Computed values

## amorphous InGaZnO4 quenched at 270 K/ps, O atom (neighbours Ga at 1.85 Å (which has 4 O), In at 2.11 Å (5 O), In at 2.13 Å (5 O); 2.42 Å from the defect) at an O vacancy (charge +2; the missing O was bonded to 1 In, 1 Ga and 2 Zn; nearest metals Ga at 2.2 Å, In at 2.4 Å, Zn at 2.7 Å, Zn at 2.9 Å and Ga at 3.3 Å)
HSE06 ΔSCF on r²SCAN geometries results
remark: not checked against measurements; a learned potential made the glass; without the cell's charged background, about 0.2 eV higher per unit of positive charge
core-electron binding energy shift ΔCEBE of O 1s from the O mean in the defect-free film: 0.76 eV